r2SCAN+rVV10 run on M-phase (P21/c) ZrO2 (111) film with 5 layers of metal ions and vacuum on both sides, 49 Å² surface cell, 6 H2O added to each of the top and bottom faces (remark: not checked against measurements; some molecules are loosely bound and turn easily; sensitive to the arrangement of H; the k-mesh can miss a band edge) finished: ionisation energy I (mean of top and bottom faces) = 6.22 eV, depth of the conduction band minimum below the vacuum level, averaged over both faces = 1.85 eV, calculated E_g (counting any surface states) = 4.4 eV
one-shot HSE06 on r2SCAN+rVV10 orbitals and geometries run on a free-standing (100) film of 6 cation layers cut from monoclinic (P21/c) HfO2, at +1.5% biaxial strain, bare (remark: this method missed its lab check; the k-mesh can miss a band edge) finished: ionization energy (IE) from the bulk VBM to the mean vacuum level of the two faces = 8.73 eV
r2SCAN+rVV10 run on free-standing (112) slab of tetragonal (P42/nmc) Hf0.5Zr0.5O2 with 8 cation layers, indexed using lattice parameters 3.6, 3.6 and 5.2 Å, alternating planes of hafnium and zirconium, uptake of 1 HF per 37 Å² cell on each face (remark: the same calculation in HSE06 missed its lab check; it may have no barrier to the lower form; sensitive to the arrangement of H; only metastable; the k-mesh can miss a band edge) finished: bulk-referenced ionization potential on the side with the higher vacuum level = 8.73 eV, bulk-referenced IP of the surface with the lower vacuum energy = 8.63 eV
HSE06 on r2SCAN+rVV10 geometries run on free-standing (001)-oriented anatase TiO2 film (I41/amd, 3 cation layers thick), pristine surface (remark: this method missed its lab check; the k-mesh can miss a band edge) finished: ionization energy (IE) from the bulk VBM to the mean vacuum level of the two faces = 7.99 eV
r2SCAN+rVV10 run on a free-standing (100) film of 6 cation layers cut from β (C2/m) Ga2O3, indexed on a 12.2 × 3.0 × 5.8 Å cell, 2×1 cell, with 2 HCl taken up on each face per 35 Å² cell (remark: the same calculation in HSE06 missed its lab check; sensitive to the arrangement of H; the k-mesh can miss a band edge) finished: ionization energy (IE) from the bulk VBM to the mean vacuum level of the two faces = 7.91 eV